{"compound": "Hf2Cu2Ga", "space_group": "P4/mbm", "method": "DFT (r2SCAN)", "average volume per atom [Å³ per atom]": 16}